Relaxed structures from a DFT study of Zn at the Σ19 (331)[1-10] symmetric tilt grain boundary in fcc Cu

They can include metastable forms and reference structures, such as a clean host or a free molecule. Learned potentials proposed many of the starting structures, and made any amorphous part.

A slab (Cu223Zn), relaxed in r2SCAN with the first 40 atoms held:
224
Lattice="10.1135 0 0 5.0567 11.0209 0 0 0 35.09" pbc="T T F"
Cu 2.552 3.727 16.193
Cu 5.08 3.727 16.193
Cu 7.609 3.727 16.193
Cu 10.136 3.727 16.193
Cu 6.344 9.017 16.222
Cu 8.873 9.017 16.222
Cu 11.401 9.017 16.222
Cu 13.929 9.017 16.222
Cu 5.08 7.002 16.866
Cu 7.609 7.002 16.866
Cu 10.136 7.002 16.866
Cu 12.665 7.002 16.866
Cu 1.288 1.802 16.977
Cu 3.816 1.802 16.977
Cu 6.344 1.802 16.977
Cu 8.873 1.802 16.977
Cu 3.816 5.092 17.889
Cu 6.344 5.092 17.889
Cu 8.873 5.092 17.889
Cu 11.401 5.092 17.889
Cu 6.344 10.6 18.014
Cu 8.873 10.6 18.014
Cu 11.401 10.6 18.014
Cu 13.929 10.6 18.014
Cu 3.816 7.354 18.901
Cu 6.344 7.354 18.901
Cu 8.873 7.354 18.901
Cu 11.401 7.354 18.901
Cu 2.552 1.525 19.023
Cu 5.08 1.525 19.023
Cu 7.609 1.525 19.023
Cu 10.136 1.525 19.023
Cu 3.816 3.534 19.698
Cu 6.344 3.534 19.698
Cu 8.873 3.534 19.698
Cu 11.401 3.534 19.698
Cu 5.08 9.261 19.727
Cu 7.609 9.261 19.727
Cu 10.136 9.261 19.727
Cu 12.665 9.261 19.727
Zn 10.141 5.945 6.385
Cu 1.291 0.407 6.468
Cu 3.82 0.405 6.468
Cu 6.348 0.405 6.468
Cu 8.877 0.407 6.468
Cu 5.084 5.931 6.472
Cu 7.601 5.931 6.47
Cu 12.681 5.931 6.47
Cu 3.823 3.908 7.162
Cu 6.345 3.908 7.163
Cu 8.871 3.909 7.159
Cu 11.41 3.909 7.158
Cu 5.083 9.422 7.179
Cu 7.61 9.421 7.178
Cu 10.14 9.42 7.177
Cu 12.671 9.421 7.178
Cu 2.556 1.913 7.944
Cu 5.083 1.91 7.947
Cu 7.609 1.912 7.945
Cu 10.14 1.917 7.943
Cu 3.821 7.436 7.967
Cu 6.344 7.436 7.966
Cu 8.872 7.435 7.965
Cu 11.406 7.435 7.964
Cu 2.557 5.363 8.829
Cu 5.082 5.365 8.822
Cu 7.606 5.364 8.829
Cu 10.138 5.361 8.838
Cu 6.345 10.883 8.835
Cu 8.874 10.878 8.836
Cu 11.402 10.878 8.836
Cu 13.931 10.883 8.836
Cu 3.818 3.307 9.615
Cu 6.345 3.307 9.615
Cu 8.874 3.31 9.612
Cu 11.402 3.31 9.611
Cu 10.138 8.85 9.644
Cu 5.081 8.854 9.646
Cu 7.607 8.853 9.645
Cu 12.668 8.853 9.645
Cu 3.818 6.823 10.445
Cu 6.344 6.823 10.445
Cu 8.873 6.821 10.441
Cu 11.403 6.821 10.441
Cu 2.553 1.294 10.455
Cu 5.082 1.293 10.456
Cu 7.61 1.294 10.455
Cu 10.138 1.295 10.456
Cu 2.554 4.755 11.244
Cu 5.081 4.756 11.238
Cu 7.609 4.755 11.244
Cu 10.138 4.752 11.252
Cu 6.346 10.31 11.305
Cu 8.874 10.308 11.303
Cu 11.403 10.308 11.303
Cu 13.931 10.31 11.304
Cu 1.289 2.72 12.085
Cu 3.817 2.72 12.086
Cu 6.345 2.72 12.086
Cu 8.874 2.72 12.085
Cu 5.081 8.293 12.101
Cu 7.61 8.291 12.098
Cu 10.138 8.291 12.098
Cu 12.666 8.291 12.098
Cu 3.818 6.218 12.858
Cu 6.345 6.218 12.858
Cu 8.874 6.219 12.855
Cu 11.402 6.218 12.856
Cu 2.554 0.716 12.971
Cu 5.081 0.715 12.971
Cu 7.609 0.716 12.971
Cu 10.138 0.716 12.972
Cu 2.554 4.17 13.689
Cu 5.082 4.171 13.686
Cu 7.61 4.17 13.689
Cu 10.139 4.168 13.693
Cu 6.346 9.752 13.807
Cu 8.874 9.751 13.806
Cu 11.403 9.751 13.806
Cu 13.931 9.752 13.807
Cu 5.084 7.679 14.487
Cu 7.612 7.679 14.486
Cu 10.141 7.679 14.486
Cu 12.67 7.679 14.486
Cu 1.291 2.158 14.574
Cu 3.82 2.159 14.575
Cu 6.347 2.159 14.575
Cu 8.876 2.158 14.574
Cu 3.818 5.635 15.271
Cu 6.346 5.635 15.271
Cu 8.875 5.636 15.27
Cu 11.403 5.636 15.27
Cu 2.553 0.102 15.591
Cu 5.081 0.102 15.591
Cu 7.609 0.103 15.591
Cu 10.138 0.102 15.591
Cu 5.08 5.649 20.3
Cu 7.609 5.649 20.298
Cu 10.137 5.649 20.299
Cu 12.666 5.649 20.299
Cu 1.289 0.157 20.624
Cu 3.817 0.157 20.624
Cu 6.345 0.157 20.624
Cu 8.874 0.157 20.625
Cu 3.814 7.695 21.32
Cu 6.343 7.695 21.32
Cu 8.871 7.695 21.32
Cu 11.399 7.695 21.32
Cu 2.551 2.192 21.416
Cu 5.079 2.192 21.416
Cu 7.608 2.192 21.416
Cu 10.136 2.192 21.416
Cu 3.814 4.269 22.095
Cu 6.342 4.27 22.095
Cu 8.871 4.269 22.095
Cu 11.399 4.269 22.095
Cu 5.079 9.71 22.216
Cu 7.607 9.709 22.216
Cu 10.135 9.71 22.216
Cu 12.664 9.71 22.216
Cu 5.078 6.258 22.921
Cu 7.607 6.257 22.921
Cu 10.135 6.257 22.921
Cu 12.664 6.258 22.921
Cu 1.286 0.733 23.042
Cu 3.815 0.733 23.042
Cu 6.343 0.733 23.042
Cu 8.871 0.733 23.043
Cu 2.552 2.803 23.805
Cu 5.08 2.804 23.804
Cu 7.609 2.804 23.805
Cu 10.137 2.803 23.805
Cu 3.816 8.259 23.816
Cu 6.344 8.259 23.816
Cu 8.872 8.259 23.816
Cu 11.4 8.259 23.816
Cu 3.815 4.83 24.588
Cu 6.343 4.83 24.588
Cu 8.871 4.83 24.588
Cu 11.4 4.83 24.588
Cu 5.079 10.301 24.666
Cu 7.608 10.301 24.666
Cu 10.136 10.301 24.666
Cu 12.664 10.301 24.666
Cu 5.08 6.823 25.437
Cu 7.608 6.823 25.437
Cu 10.137 6.823 25.437
Cu 12.665 6.823 25.437
Cu 1.287 1.327 25.459
Cu 3.816 1.327 25.459
Cu 6.344 1.327 25.459
Cu 8.873 1.327 25.459
Cu 2.551 3.383 26.23
Cu 5.079 3.383 26.23
Cu 7.607 3.383 26.23
Cu 10.136 3.383 26.23
Cu 6.344 8.855 26.265
Cu 8.872 8.855 26.265
Cu 11.401 8.855 26.265
Cu 13.929 8.855 26.265
Cu 3.815 5.426 27.105
Cu 6.344 5.426 27.105
Cu 8.872 5.426 27.105
Cu 11.401 5.426 27.106
Cu 5.081 10.936 27.143
Cu 7.609 10.936 27.143
Cu 10.137 10.936 27.143
Cu 12.666 10.936 27.142
Cu 1.287 1.922 27.896
Cu 3.816 1.922 27.896
Cu 6.344 1.922 27.897
Cu 8.873 1.922 27.897
Cu 5.08 7.402 27.913
Cu 7.609 7.402 27.913
Cu 10.137 7.402 27.913
Cu 12.665 7.402 27.913
Cu 2.552 3.932 28.596
Cu 5.081 3.932 28.596
Cu 7.609 3.932 28.596
Cu 10.137 3.932 28.596
Cu 6.346 9.417 28.616
Cu 8.874 9.417 28.616
Cu 11.403 9.417 28.616
Cu 13.931 9.417 28.616

A slab (Cu223Zn), relaxed in r2SCAN with the first 40 atoms held:
224
Lattice="10.1135 0 0 5.0567 11.0209 0 0 0 35.09" pbc="T T F"
Cu 2.552 3.727 16.193
Cu 5.08 3.727 16.193
Cu 7.609 3.727 16.193
Cu 10.136 3.727 16.193
Cu 6.344 9.017 16.222
Cu 8.873 9.017 16.222
Cu 11.401 9.017 16.222
Cu 13.929 9.017 16.222
Cu 5.08 7.002 16.866
Cu 7.609 7.002 16.866
Cu 10.136 7.002 16.866
Cu 12.665 7.002 16.866
Cu 1.288 1.802 16.977
Cu 3.816 1.802 16.977
Cu 6.344 1.802 16.977
Cu 8.873 1.802 16.977
Cu 3.816 5.092 17.889
Cu 6.344 5.092 17.889
Cu 8.873 5.092 17.889
Cu 11.401 5.092 17.889
Cu 6.344 10.6 18.014
Cu 8.873 10.6 18.014
Cu 11.401 10.6 18.014
Cu 13.929 10.6 18.014
Cu 3.816 7.354 18.901
Cu 6.344 7.354 18.901
Cu 8.873 7.354 18.901
Cu 11.401 7.354 18.901
Cu 2.552 1.525 19.023
Cu 5.08 1.525 19.023
Cu 7.609 1.525 19.023
Cu 10.136 1.525 19.023
Cu 3.816 3.534 19.698
Cu 6.344 3.534 19.698
Cu 8.873 3.534 19.698
Cu 11.401 3.534 19.698
Cu 5.08 9.261 19.727
Cu 7.609 9.261 19.727
Cu 10.136 9.261 19.727
Cu 12.665 9.261 19.727
Cu 1.294 0.404 6.468
Cu 3.825 0.4 6.465
Cu 6.35 0.401 6.467
Cu 8.875 0.4 6.465
Cu 5.089 5.941 6.471
Cu 7.612 5.94 6.472
Cu 10.141 5.94 6.471
Cu 12.673 5.94 6.47
Zn 11.407 3.848 6.99
Cu 3.832 3.916 7.156
Cu 6.35 3.917 7.162
Cu 8.868 3.916 7.157
Cu 5.086 9.42 7.177
Cu 7.614 9.42 7.178
Cu 10.143 9.416 7.176
Cu 12.67 9.416 7.176
Cu 2.563 1.911 7.94
Cu 5.088 1.914 7.942
Cu 7.61 1.913 7.942
Cu 10.135 1.91 7.94
Cu 3.82 7.435 7.968
Cu 6.349 7.439 7.968
Cu 8.877 7.436 7.969
Cu 11.405 7.436 7.972
Cu 2.556 5.367 8.828
Cu 5.084 5.368 8.823
Cu 7.612 5.368 8.824
Cu 10.139 5.367 8.828
Cu 6.348 10.881 8.836
Cu 8.877 10.879 8.835
Cu 11.404 10.879 8.835
Cu 13.931 10.879 8.834
Cu 3.819 3.31 9.613
Cu 6.347 3.31 9.612
Cu 8.875 3.31 9.613
Cu 11.404 3.312 9.606
Cu 5.083 8.853 9.646
Cu 7.612 8.853 9.646
Cu 10.139 8.853 9.647
Cu 12.669 8.853 9.647
Cu 3.821 6.824 10.447
Cu 6.347 6.823 10.444
Cu 8.873 6.824 10.447
Cu 11.404 6.821 10.444
Cu 2.555 1.296 10.451
Cu 5.083 1.295 10.454
Cu 7.611 1.295 10.454
Cu 10.14 1.296 10.451
Cu 2.555 4.755 11.24
Cu 5.083 4.756 11.24
Cu 7.611 4.757 11.24
Cu 10.14 4.755 11.24
Cu 6.348 10.31 11.304
Cu 8.875 10.311 11.304
Cu 11.404 10.31 11.304
Cu 13.933 10.311 11.303
Cu 1.29 2.72 12.085
Cu 3.819 2.72 12.085
Cu 6.347 2.721 12.084
Cu 8.875 2.721 12.085
Cu 5.083 8.293 12.1
Cu 7.61 8.293 12.101
Cu 10.14 8.292 12.099
Cu 12.668 8.292 12.098
Cu 3.818 6.217 12.857
Cu 6.347 6.219 12.857
Cu 8.876 6.218 12.857
Cu 11.404 6.218 12.857
Cu 2.554 0.717 12.97
Cu 5.083 0.717 12.971
Cu 7.611 0.717 12.971
Cu 10.14 0.717 12.969
Cu 2.555 4.17 13.687
Cu 5.084 4.171 13.687
Cu 7.612 4.171 13.687
Cu 10.141 4.17 13.687
Cu 6.347 9.753 13.808
Cu 8.876 9.752 13.806
Cu 11.404 9.752 13.807
Cu 13.932 9.752 13.806
Cu 5.085 7.679 14.487
Cu 7.613 7.679 14.487
Cu 10.141 7.679 14.486
Cu 12.67 7.679 14.486
Cu 1.292 2.159 14.575
Cu 3.82 2.16 14.574
Cu 6.349 2.16 14.574
Cu 8.878 2.16 14.574
Cu 3.819 5.635 15.271
Cu 6.347 5.635 15.271
Cu 8.875 5.635 15.27
Cu 11.404 5.635 15.271
Cu 2.554 0.103 15.591
Cu 5.082 0.102 15.591
Cu 7.61 0.103 15.591
Cu 10.138 0.103 15.591
Cu 5.08 5.649 20.299
Cu 7.609 5.649 20.299
Cu 10.137 5.649 20.299
Cu 12.665 5.649 20.299
Cu 1.289 0.157 20.624
Cu 3.817 0.157 20.625
Cu 6.345 0.157 20.624
Cu 8.874 0.157 20.625
Cu 3.814 7.695 21.32
Cu 6.342 7.695 21.319
Cu 8.871 7.695 21.319
Cu 11.399 7.695 21.319
Cu 2.551 2.192 21.416
Cu 5.079 2.192 21.416
Cu 7.607 2.192 21.416
Cu 10.136 2.192 21.416
Cu 3.814 4.269 22.095
Cu 6.342 4.269 22.095
Cu 8.87 4.269 22.095
Cu 11.399 4.269 22.095
Cu 5.078 9.709 22.216
Cu 7.606 9.709 22.216
Cu 10.135 9.709 22.216
Cu 12.663 9.71 22.216
Cu 5.078 6.257 22.921
Cu 7.606 6.257 22.921
Cu 10.135 6.257 22.921
Cu 12.663 6.257 22.921
Cu 1.286 0.733 23.042
Cu 3.814 0.733 23.042
Cu 6.343 0.733 23.042
Cu 8.871 0.733 23.042
Cu 2.551 2.803 23.805
Cu 5.08 2.803 23.805
Cu 7.608 2.803 23.804
Cu 10.136 2.803 23.804
Cu 3.815 8.259 23.816
Cu 6.343 8.259 23.816
Cu 8.872 8.259 23.816
Cu 11.4 8.259 23.816
Cu 3.815 4.83 24.588
Cu 6.343 4.83 24.588
Cu 8.871 4.83 24.588
Cu 11.4 4.83 24.588
Cu 5.079 10.301 24.666
Cu 7.607 10.3 24.666
Cu 10.136 10.301 24.666
Cu 12.664 10.301 24.666
Cu 5.08 6.823 25.437
Cu 7.608 6.823 25.437
Cu 10.136 6.823 25.437
Cu 12.665 6.823 25.437
Cu 1.287 1.327 25.459
Cu 3.816 1.327 25.459
Cu 6.344 1.327 25.459
Cu 8.872 1.327 25.459
Cu 2.55 3.383 26.23
Cu 5.079 3.383 26.23
Cu 7.607 3.383 26.23
Cu 10.136 3.383 26.23
Cu 6.343 8.855 26.265
Cu 8.872 8.855 26.265
Cu 11.4 8.855 26.265
Cu 13.929 8.855 26.265
Cu 3.815 5.426 27.106
Cu 6.344 5.426 27.105
Cu 8.872 5.426 27.105
Cu 11.4 5.426 27.105
Cu 5.08 10.936 27.142
Cu 7.609 10.936 27.143
Cu 10.137 10.936 27.143
Cu 12.666 10.936 27.142
Cu 1.287 1.922 27.896
Cu 3.816 1.922 27.897
Cu 6.344 1.922 27.897
Cu 8.873 1.922 27.896
Cu 5.08 7.401 27.914
Cu 7.608 7.401 27.913
Cu 10.137 7.402 27.913
Cu 12.665 7.402 27.913
Cu 2.552 3.932 28.596
Cu 5.08 3.932 28.596
Cu 7.609 3.932 28.596
Cu 10.137 3.932 28.596
Cu 6.346 9.417 28.616
Cu 8.874 9.417 28.616
Cu 11.403 9.417 28.616
Cu 13.931 9.417 28.616

A slab (Cu223Zn), relaxed in r2SCAN with the first 40 atoms held:
224
Lattice="10.1135 0 0 5.0567 11.0209 0 0 0 35.09" pbc="T T F"
Cu 2.552 3.727 16.193
Cu 5.08 3.727 16.193
Cu 7.609 3.727 16.193
Cu 10.136 3.727 16.193
Cu 6.344 9.017 16.222
Cu 8.873 9.017 16.222
Cu 11.401 9.017 16.222
Cu 13.929 9.017 16.222
Cu 5.08 7.002 16.866
Cu 7.609 7.002 16.866
Cu 10.136 7.002 16.866
Cu 12.665 7.002 16.866
Cu 1.288 1.802 16.977
Cu 3.816 1.802 16.977
Cu 6.344 1.802 16.977
Cu 8.873 1.802 16.977
Cu 3.816 5.092 17.889
Cu 6.344 5.092 17.889
Cu 8.873 5.092 17.889
Cu 11.401 5.092 17.889
Cu 6.344 10.6 18.014
Cu 8.873 10.6 18.014
Cu 11.401 10.6 18.014
Cu 13.929 10.6 18.014
Cu 3.816 7.354 18.901
Cu 6.344 7.354 18.901
Cu 8.873 7.354 18.901
Cu 11.401 7.354 18.901
Cu 2.552 1.525 19.023
Cu 5.08 1.525 19.023
Cu 7.609 1.525 19.023
Cu 10.136 1.525 19.023
Cu 3.816 3.534 19.698
Cu 6.344 3.534 19.698
Cu 8.873 3.534 19.698
Cu 11.401 3.534 19.698
Cu 5.08 9.261 19.727
Cu 7.609 9.261 19.727
Cu 10.136 9.261 19.727
Cu 12.665 9.261 19.727
Cu 1.295 0.405 6.47
Cu 3.823 0.405 6.47
Cu 6.352 0.405 6.471
Cu 8.88 0.405 6.47
Cu 5.088 5.933 6.474
Cu 7.616 5.933 6.474
Cu 10.145 5.934 6.474
Cu 12.673 5.933 6.474
Cu 3.824 3.913 7.165
Cu 6.352 3.913 7.164
Cu 8.88 3.913 7.164
Cu 11.409 3.913 7.165
Cu 5.087 9.42 7.18
Cu 7.616 9.42 7.18
Cu 10.144 9.42 7.18
Cu 12.672 9.42 7.18
Cu 2.558 1.914 7.946
Cu 5.087 1.914 7.946
Cu 7.615 1.914 7.946
Cu 10.143 1.914 7.946
Cu 3.822 7.435 7.967
Cu 6.351 7.435 7.967
Cu 8.879 7.435 7.967
Cu 11.407 7.435 7.967
Cu 2.557 5.364 8.825
Cu 5.086 5.364 8.825
Cu 7.614 5.364 8.825
Cu 10.142 5.364 8.825
Cu 6.349 10.881 8.838
Cu 8.878 10.881 8.838
Cu 11.406 10.881 8.838
Cu 13.934 10.881 8.838
Cu 3.821 3.308 9.616
Cu 6.349 3.308 9.616
Cu 8.877 3.308 9.616
Cu 11.406 3.308 9.616
Cu 5.085 8.851 9.645
Cu 7.613 8.851 9.645
Cu 10.141 8.851 9.645
Cu 12.67 8.851 9.646
Cu 3.821 6.821 10.445
Cu 6.349 6.821 10.445
Cu 8.877 6.821 10.445
Cu 11.406 6.821 10.445
Cu 2.556 1.294 10.457
Cu 5.085 1.294 10.457
Cu 7.613 1.294 10.457
Cu 10.141 1.294 10.457
Cu 2.556 4.755 11.241
Cu 5.084 4.755 11.241
Cu 7.613 4.755 11.241
Cu 10.141 4.756 11.241
Cu 6.349 10.308 11.304
Cu 8.877 10.308 11.304
Cu 11.405 10.308 11.304
Cu 13.934 10.308 11.304
Cu 1.291 2.72 12.087
Cu 3.82 2.72 12.087
Cu 6.348 2.72 12.087
Cu 8.876 2.72 12.087
Cu 5.084 8.29 12.099
Cu 7.612 8.291 12.099
Cu 10.141 8.29 12.099
Cu 12.669 8.29 12.099
Cu 3.819 6.217 12.858
Cu 6.347 6.217 12.858
Cu 8.876 6.217 12.858
Cu 11.404 6.217 12.858
Cu 2.555 0.715 12.972
Cu 5.083 0.715 12.972
Cu 7.612 0.716 12.972
Cu 10.14 0.715 12.972
Cu 2.555 4.17 13.688
Cu 5.084 4.17 13.688
Cu 7.612 4.17 13.688
Cu 10.14 4.17 13.688
Cu 6.348 9.751 13.807
Cu 8.876 9.751 13.807
Cu 11.404 9.751 13.807
Cu 13.933 9.751 13.807
Cu 5.085 7.679 14.486
Cu 7.613 7.679 14.487
Cu 10.141 7.679 14.487
Cu 12.67 7.678 14.486
Cu 1.292 2.159 14.575
Cu 3.821 2.159 14.575
Cu 6.349 2.159 14.575
Cu 8.877 2.159 14.575
Cu 3.819 5.635 15.271
Cu 6.347 5.635 15.271
Cu 8.875 5.635 15.271
Cu 11.404 5.635 15.271
Cu 2.554 0.102 15.591
Cu 5.082 0.102 15.591
Cu 7.61 0.102 15.591
Cu 10.139 0.102 15.591
Cu 5.08 5.649 20.298
Cu 7.609 5.649 20.297
Cu 10.137 5.649 20.296
Cu 12.666 5.649 20.299
Cu 1.289 0.156 20.625
Cu 3.817 0.156 20.625
Cu 6.345 0.156 20.625
Cu 8.874 0.156 20.626
Cu 3.814 7.698 21.319
Cu 6.343 7.698 21.319
Cu 8.871 7.697 21.317
Cu 11.399 7.697 21.317
Cu 2.551 2.19 21.417
Cu 5.079 2.19 21.416
Cu 7.608 2.189 21.417
Cu 10.136 2.19 21.417
Cu 3.814 4.268 22.093
Cu 6.342 4.268 22.093
Cu 8.87 4.269 22.092
Cu 11.398 4.269 22.092
Cu 5.078 9.711 22.218
Cu 7.607 9.711 22.218
Cu 10.135 9.71 22.217
Cu 12.663 9.71 22.218
Cu 5.078 6.259 22.917
Cu 7.606 6.259 22.916
Cu 10.134 6.259 22.915
Cu 12.663 6.259 22.916
Cu 1.286 0.731 23.046
Cu 3.815 0.731 23.045
Cu 6.342 0.73 23.045
Cu 8.87 0.731 23.046
Cu 2.549 2.802 23.802
Cu 5.08 2.8 23.802
Cu 7.61 2.802 23.802
Cu 10.136 2.801 23.803
Cu 3.815 8.261 23.815
Cu 6.343 8.261 23.815
Cu 8.871 8.26 23.813
Cu 11.4 8.26 23.813
Cu 3.814 4.829 24.58
Cu 6.343 4.829 24.58
Cu 8.872 4.831 24.579
Cu 11.398 4.831 24.579
Cu 5.078 10.3 24.672
Cu 7.606 10.299 24.674
Cu 10.135 10.297 24.674
Cu 12.663 10.299 24.674
Cu 5.079 6.822 25.432
Cu 7.605 6.821 25.429
Cu 10.136 6.824 25.43
Cu 12.666 6.821 25.429
Cu 1.285 1.326 25.465
Cu 3.81 1.33 25.46
Cu 6.349 1.33 25.46
Cu 8.873 1.326 25.465
Cu 2.546 3.387 26.224
Cu 5.078 3.388 26.224
Cu 7.611 3.387 26.224
Cu 10.135 3.386 26.224
Cu 8.866 8.841 26.269
Cu 11.405 8.841 26.269
Cu 6.341 8.852 26.269
Cu 13.93 8.852 26.269
Cu 3.815 5.422 27.092
Cu 6.343 5.422 27.092
Cu 8.872 5.425 27.09
Cu 11.399 5.425 27.09
Cu 5.08 10.936 27.156
Cu 7.599 10.937 27.165
Cu 12.674 10.937 27.164
Zn 10.137 10.955 27.217
Cu 1.283 1.935 27.898
Cu 8.875 1.936 27.898
Cu 3.8 1.959 27.9
Cu 6.358 1.96 27.9
Cu 5.08 7.386 27.915
Cu 7.601 7.382 27.913
Cu 10.137 7.382 27.917
Cu 12.672 7.382 27.914
Cu 10.136 3.948 28.593
Cu 2.545 3.956 28.598
Cu 5.08 3.955 28.599
Cu 7.615 3.957 28.598
Cu 6.34 9.399 28.621
Cu 8.861 9.373 28.636
Cu 11.415 9.374 28.635
Cu 13.935 9.399 28.621

A slab (Cu223Zn), relaxed in r2SCAN with the first 40 atoms held:
224
Lattice="10.1135 0 0 5.0567 11.0209 0 0 0 35.09" pbc="T T F"
Cu 2.552 3.727 16.193
Cu 5.08 3.727 16.193
Cu 7.609 3.727 16.193
Cu 10.136 3.727 16.193
Cu 6.344 9.017 16.222
Cu 8.873 9.017 16.222
Cu 11.401 9.017 16.222
Cu 13.929 9.017 16.222
Cu 5.08 7.002 16.866
Cu 7.609 7.002 16.866
Cu 10.136 7.002 16.866
Cu 12.665 7.002 16.866
Cu 1.288 1.802 16.977
Cu 3.816 1.802 16.977
Cu 6.344 1.802 16.977
Cu 8.873 1.802 16.977
Cu 3.816 5.092 17.889
Cu 6.344 5.092 17.889
Cu 8.873 5.092 17.889
Cu 11.401 5.092 17.889
Cu 6.344 10.6 18.014
Cu 8.873 10.6 18.014
Cu 11.401 10.6 18.014
Cu 13.929 10.6 18.014
Cu 3.816 7.354 18.901
Cu 6.344 7.354 18.901
Cu 8.873 7.354 18.901
Cu 11.401 7.354 18.901
Cu 2.552 1.525 19.023
Cu 5.08 1.525 19.023
Cu 7.609 1.525 19.023
Cu 10.136 1.525 19.023
Cu 3.816 3.534 19.698
Cu 6.344 3.534 19.698
Cu 8.873 3.534 19.698
Cu 11.401 3.534 19.698
Cu 5.08 9.261 19.727
Cu 7.609 9.261 19.727
Cu 10.136 9.261 19.727
Cu 12.665 9.261 19.727
Cu 1.292 0.411 6.46
Cu 3.821 0.414 6.461
Cu 6.348 0.413 6.462
Cu 8.877 0.411 6.46
Cu 5.084 5.934 6.452
Cu 7.613 5.931 6.466
Cu 10.141 5.933 6.47
Cu 12.67 5.931 6.467
Cu 3.814 3.9 7.133
Cu 6.355 3.9 7.134
Cu 8.88 3.909 7.156
Cu 11.403 3.909 7.157
Cu 5.084 9.428 7.168
Cu 7.616 9.431 7.171
Cu 10.141 9.428 7.174
Cu 12.665 9.43 7.171
Cu 2.552 1.913 7.941
Cu 5.083 1.917 7.939
Cu 7.615 1.913 7.941
Cu 10.14 1.912 7.94
Cu 6.353 7.449 7.95
Cu 3.813 7.448 7.95
Cu 8.877 7.44 7.96
Cu 11.402 7.44 7.96
Cu 2.538 5.364 8.82
Zn 5.082 5.361 8.819
Cu 7.625 5.364 8.82
Cu 10.139 5.365 8.821
Cu 6.346 10.881 8.831
Cu 8.875 10.886 8.833
Cu 11.403 10.886 8.833
Cu 13.931 10.882 8.831
Cu 3.809 3.297 9.615
Cu 6.354 3.297 9.615
Cu 8.877 3.305 9.613
Cu 11.399 3.304 9.613
Cu 5.082 8.854 9.639
Cu 7.612 8.856 9.64
Cu 10.138 8.857 9.642
Cu 12.664 8.856 9.64
Cu 3.809 6.83 10.446
Cu 6.354 6.83 10.446
Cu 8.878 6.826 10.442
Cu 11.399 6.826 10.442
Cu 2.551 1.29 10.456
Cu 5.082 1.293 10.456
Cu 7.613 1.29 10.456
Cu 10.139 1.29 10.454
Cu 2.55 4.755 11.24
Cu 7.613 4.755 11.24
Cu 10.139 4.757 11.237
Cu 5.082 4.749 11.254
Cu 6.346 10.306 11.302
Cu 8.875 10.31 11.303
Cu 11.403 10.309 11.303
Cu 13.932 10.306 11.302
Cu 1.288 2.72 12.085
Cu 3.816 2.717 12.088
Cu 6.347 2.717 12.088
Cu 8.875 2.719 12.085
Cu 5.082 8.29 12.098
Cu 7.612 8.293 12.099
Cu 10.138 8.294 12.099
Cu 12.664 8.294 12.1
Cu 3.817 6.219 12.857
Cu 6.346 6.218 12.857
Cu 8.874 6.219 12.856
Cu 11.402 6.219 12.856
Cu 2.553 0.715 12.971
Cu 5.082 0.714 12.972
Cu 7.611 0.715 12.971
Cu 10.139 0.715 12.97
Cu 2.554 4.171 13.687
Cu 5.083 4.168 13.692
Cu 7.611 4.17 13.687
Cu 10.139 4.171 13.685
Cu 6.347 9.751 13.806
Cu 8.875 9.752 13.808
Cu 11.403 9.752 13.808
Cu 13.932 9.751 13.806
Cu 5.084 7.679 14.487
Cu 7.613 7.679 14.486
Cu 10.141 7.679 14.486
Cu 12.669 7.679 14.486
Cu 1.292 2.159 14.574
Cu 3.82 2.158 14.575
Cu 6.349 2.158 14.575
Cu 8.877 2.159 14.574
Cu 3.818 5.635 15.27
Cu 6.347 5.635 15.271
Cu 8.875 5.635 15.27
Cu 11.403 5.635 15.27
Cu 2.553 0.102 15.591
Cu 5.082 0.102 15.593
Cu 7.61 0.102 15.591
Cu 10.138 0.102 15.591
Cu 5.08 5.649 20.299
Cu 7.609 5.649 20.298
Cu 10.137 5.649 20.299
Cu 12.665 5.649 20.299
Cu 1.288 0.157 20.624
Cu 3.817 0.157 20.625
Cu 6.345 0.157 20.625
Cu 8.873 0.157 20.625
Cu 3.814 7.694 21.319
Cu 6.342 7.695 21.319
Cu 8.871 7.694 21.32
Cu 11.399 7.695 21.319
Cu 2.551 2.191 21.416
Cu 5.079 2.192 21.417
Cu 7.607 2.192 21.416
Cu 10.136 2.192 21.416
Cu 3.814 4.269 22.095
Cu 6.342 4.269 22.095
Cu 8.87 4.269 22.095
Cu 11.399 4.269 22.095
Cu 5.078 9.709 22.216
Cu 7.606 9.709 22.216
Cu 10.135 9.709 22.216
Cu 12.663 9.709 22.216
Cu 5.078 6.257 22.921
Cu 7.606 6.257 22.921
Cu 10.135 6.257 22.921
Cu 12.663 6.257 22.921
Cu 1.286 0.733 23.042
Cu 3.814 0.733 23.042
Cu 6.343 0.733 23.042
Cu 8.871 0.733 23.042
Cu 2.551 2.803 23.805
Cu 5.08 2.803 23.805
Cu 7.608 2.803 23.804
Cu 10.137 2.803 23.804
Cu 3.815 8.259 23.816
Cu 6.344 8.259 23.816
Cu 8.872 8.259 23.816
Cu 11.4 8.259 23.816
Cu 3.815 4.83 24.588
Cu 6.343 4.83 24.588
Cu 8.871 4.83 24.588
Cu 11.4 4.83 24.588
Cu 5.079 10.301 24.666
Cu 7.607 10.3 24.666
Cu 10.136 10.3 24.666
Cu 12.664 10.301 24.666
Cu 5.08 6.823 25.437
Cu 7.608 6.823 25.437
Cu 10.136 6.823 25.437
Cu 12.665 6.823 25.437
Cu 1.287 1.327 25.459
Cu 3.816 1.327 25.459
Cu 6.344 1.327 25.459
Cu 8.873 1.327 25.459
Cu 2.551 3.383 26.23
Cu 5.079 3.383 26.23
Cu 7.607 3.383 26.23
Cu 10.136 3.383 26.23
Cu 6.344 8.855 26.265
Cu 8.872 8.855 26.265
Cu 11.4 8.855 26.265
Cu 13.929 8.855 26.265
Cu 3.815 5.426 27.106
Cu 6.344 5.426 27.106
Cu 8.872 5.426 27.106
Cu 11.4 5.426 27.106
Cu 5.08 10.936 27.143
Cu 7.609 10.936 27.143
Cu 10.137 10.936 27.143
Cu 12.666 10.936 27.143
Cu 1.287 1.922 27.897
Cu 3.816 1.921 27.898
Cu 6.344 1.922 27.897
Cu 8.872 1.922 27.897
Cu 5.08 7.401 27.914
Cu 7.609 7.401 27.914
Cu 10.137 7.401 27.914
Cu 12.665 7.401 27.914
Cu 2.552 3.932 28.597
Cu 5.08 3.932 28.597
Cu 7.609 3.932 28.597
Cu 10.137 3.932 28.597
Cu 6.346 9.417 28.616
Cu 8.874 9.417 28.616
Cu 11.402 9.417 28.617
Cu 13.931 9.417 28.616
